According to AMSET (r2SCAN's bands fitted to HSE06's, with spin-orbit coupling), tetragonal cesium cadmium tin telluride Cs2CdSnTe4 [I-42m] has a mobility of electrons at 300 K by AMSET of 49.1 cm²/(V s), a peak power factor with electrons at 300 K by AMSET of 5.7 μW/(cm K²), a Seebeck coefficient with 10¹⁹ electrons per cm³ at 300 K by AMSET of -194 μV/K, a peak figure of merit with electrons at 300 K for an assumed lattice of 0.15, a mobility of electrons at 300 K by AMSET along the second-best axis of 51 cm²/(V s) and a rate at which polar phonons scatter electrons in the pure crystal at 300 K of 84.1 per ps.
According to AMSET without the carriers' screening of phonons (r2SCAN's bands fitted to HSE06's, with spin-orbit coupling), SbSiTe3 [R-3] has a mobility of electrons at 300 K by AMSET of 438 cm²/(V s), a peak power factor with electrons at 300 K by AMSET of 4.4 μW/(cm K²), a Seebeck coefficient with 10¹⁹ electrons per cm³ at 300 K by AMSET of -105 μV/K, a mobility of electrons at 300 K by AMSET along the second-best axis of 606 cm²/(V s), a rate at which polar phonons scatter electrons in the pure crystal at 300 K of 25.5 per ps and a share of polar phonons in the pure crystal's scattering of electrons at 300 K of 95 %.
According to AMSET (r2SCAN's bands fitted to HSE06's, with spin-orbit coupling), orthorhombic cadmium aluminum bismuth telluride CdAlBiTe [Pca2_1] (temperature: 300, bands: hse06, carriers: electrons, doping: 19) has a mobility of electrons at 300 K by AMSET of 3983 cm²/(V s), a mobility of electrons at 300 K by AMSET along the second-best axis of 3874 cm²/(V s), a share of polar phonons in the pure crystal's scattering of electrons at 300 K of 97 %, a rate at which polar phonons scatter electrons in the pure crystal at 300 K of 8.6 per ps, a mobility with 10¹⁹ electrons per cm³ at 300 K by AMSET of 1522 cm²/(V s) and a conductivity with 10¹⁹ electrons per cm³ at 300 K by AMSET of 2438 S/cm.
According to AMSET without the carriers' screening of phonons (r2SCAN's bands fitted to HSE06's, with spin-orbit coupling), orthorhombic Cu1 Ga1 S1 Se1 [I2_12_12_1] has a mobility of electrons at 300 K by AMSET of 710 cm²/(V s), a peak power factor with electrons at 300 K by AMSET of 4.9 μW/(cm K²), a Seebeck coefficient with 10¹⁹ electrons per cm³ at 300 K by AMSET of -104 μV/K, a peak figure of merit with electrons at 300 K for an assumed lattice of 0.13, a mobility of electrons at 300 K by AMSET along the second-best axis of 707 cm²/(V s) and a rate at which polar phonons scatter electrons in the pure crystal at 300 K of 14.1 per ps.
At the AMSET without the carriers' screening of phonons (r2SCAN's bands fitted to HSE06's, with spin-orbit coupling) level, hexagonal rubidium telluride Rb2Te2 [P-62m] shows a mobility of electrons at 300 K by AMSET of 36 cm²/(V s), a peak power factor with electrons at 300 K by AMSET of 10.8 μW/(cm K²), a Seebeck coefficient with 10¹⁹ electrons per cm³ at 300 K by AMSET of -299 μV/K, a peak figure of merit with electrons at 300 K for an assumed lattice of 0.19, a mobility of electrons at 300 K by AMSET along the second-best axis of 2 cm²/(V s) and a rate at which polar phonons scatter electrons in the pure crystal at 300 K of 171.7 per ps.
At the AMSET without the carriers' screening of phonons (r2SCAN's bands fitted to HSE06's, with spin-orbit coupling) level, stannite-type Cu2ZnGeS4 (temperature: 300, bands: hse06, carriers: electrons, doping: 19) shows a mobility of electrons at 300 K by AMSET of 451 cm²/(V s), a mobility of electrons at 300 K by AMSET along the second-best axis of 451 cm²/(V s), a share of polar phonons in the pure crystal's scattering of electrons at 300 K of 94 %, a rate at which polar phonons scatter electrons in the pure crystal at 300 K of 16.3 per ps, a mobility with 10¹⁹ electrons per cm³ at 300 K by AMSET of 178 cm²/(V s) and a conductivity with 10¹⁹ electrons per cm³ at 300 K by AMSET of 285 S/cm.
According to AMSET without the carriers' screening of phonons (r2SCAN's bands fitted to HSE06's, with spin-orbit coupling), Cu2ZnSnS4 [I-4] (temperature: 300, bands: hse06, carriers: electrons, doping: 19) has a mobility of electrons at 300 K by AMSET of 668 cm²/(V s), a mobility of electrons at 300 K by AMSET along the second-best axis of 673 cm²/(V s), a share of polar phonons in the pure crystal's scattering of electrons at 300 K of 93 %, a rate at which polar phonons scatter electrons in the pure crystal at 300 K of 12.4 per ps, a mobility with 10¹⁹ electrons per cm³ at 300 K by AMSET of 247 cm²/(V s) and a conductivity with 10¹⁹ electrons per cm³ at 300 K by AMSET of 395 S/cm.
According to AMSET without the carriers' screening of phonons (r2SCAN's bands fitted to HSE06's, with spin-orbit coupling), orthorhombic MgSnN2 has a mobility of electrons at 300 K by AMSET of 788 cm²/(V s), a peak power factor with electrons at 300 K by AMSET of 4.0 μW/(cm K²), a Seebeck coefficient with 10¹⁹ electrons per cm³ at 300 K by AMSET of -99 μV/K, a peak figure of merit with electrons at 300 K for an assumed lattice of 0.12, a mobility of electrons at 300 K by AMSET along the second-best axis of 788 cm²/(V s) and a rate at which polar phonons scatter electrons in the pure crystal at 300 K of 6.8 per ps.
At the AMSET without the carriers' screening of phonons (r2SCAN's bands fitted to HSE06's, with spin-orbit coupling) level, tetragonal Ag2 Si1 Te4 Zn1 [I-4] shows a mobility of electrons at 300 K by AMSET of 789 cm²/(V s), a peak power factor with electrons at 300 K by AMSET of 8.2 μW/(cm K²), a Seebeck coefficient with 10¹⁹ electrons per cm³ at 300 K by AMSET of -135 μV/K, a peak figure of merit with electrons at 300 K for an assumed lattice of 0.17, a mobility of electrons at 300 K by AMSET along the second-best axis of 746 cm²/(V s) and a rate at which polar phonons scatter electrons in the pure crystal at 300 K of 12.9 per ps.
According to AMSET in r2SCAN with spin-orbit coupling, orthorhombic barium scandium oxide Ba2Sc2O5 [Pbam] (temperature: 300, carriers: electrons, doping: 19) has a mobility of electrons at 300 K by AMSET of 15 cm²/(V s), a Seebeck coefficient with 10¹⁹ electrons per cm³ at 300 K by AMSET of -255 μV/K and a peak power factor with electrons at 300 K by AMSET of 4.2 μW/(cm K²).
At the AMSET without the carriers' screening of phonons (r2SCAN's bands fitted to HSE06's, with spin-orbit coupling) level, trigonal silver scandium selenide AgScSe2 [P3m1] (temperature: 300, bands: hse06, carriers: electrons, doping: 19) shows a mobility of electrons at 300 K by AMSET of 18 cm²/(V s), a mobility of electrons at 300 K by AMSET along the second-best axis of 20 cm²/(V s), a share of polar phonons in the pure crystal's scattering of electrons at 300 K of 90 %, a rate at which polar phonons scatter electrons in the pure crystal at 300 K of 98.5 per ps, a mobility with 10¹⁹ electrons per cm³ at 300 K by AMSET of 15 cm²/(V s) and a conductivity with 10¹⁹ electrons per cm³ at 300 K by AMSET of 24 S/cm.
According to AMSET without the carriers' screening of phonons (r2SCAN's bands fitted to HSE06's, with spin-orbit coupling), monoclinic Os1 Sb1 Te1 [P2_1/c] has a mobility of electrons at 300 K by AMSET of 28 cm²/(V s), a peak power factor with electrons at 300 K by AMSET of 17.7 μW/(cm K²), a Seebeck coefficient with 10¹⁹ electrons per cm³ at 300 K by AMSET of -375 μV/K, a peak figure of merit with electrons at 300 K for an assumed lattice of 0.36, a mobility of electrons at 300 K by AMSET along the second-best axis of 26 cm²/(V s) and a rate at which polar phonons scatter electrons in the pure crystal at 300 K of 38.0 per ps.